Task: estimate the DFT-r2SCAN result for RbTeF5 in Pnma.
Answer: average net Bader charge per Rb atom 0.93 e, average net Bader charge per Te atom 2.77 e and average net Bader charge per F atom -0.74 e

Task: estimate the DFT-HSE06 result for C9H3BrOS2 in P-1.
Answer: calculated energy band gap 2.72 eV

Task: estimate the DFT-r2SCAN result for La3Fe2Al3 in C2/m.
Answer: logarithmic volume derivative of the magnetic moment 0.99 and modulus of hydrostatic compression 52.1 GPa

Q: What does DFT-r2SCAN give for ZnRh3O6 in Cmmm?
A: The magnetic polarization J is 0.029 T and the spin polarization at E_F is -51 %.

Q: What does DFT-r2SCAN give for ordered Mg0.5Zn0.5Pt in I4/mmm?
A: The electronic density of states N(E_F) with SO coupling is 0.23 per eV per atom and the SOC-corrected cohesive energy is 4.11 eV per atom.

Task: estimate the DFT-r2SCAN result for barium zirconium borate in R-3.
Answer: calculated energy band gap 4.88 eV

Q: What does DFT-r2SCAN give for La2Pd4AgP3 in P-4m2?
A: The calculated energy band gap is 0.00 eV.

Q: What does DFT-r2SCAN give for CsNaPuF6 in P-31c?
A: The nearest-neighbour bond length d(Pu–F) is 2.16 Å, the nearest-neighbour bond length d(Na–F) is 2.31 Å and the nearest-neighbour bond length d(Cs–F) is 3.02 Å.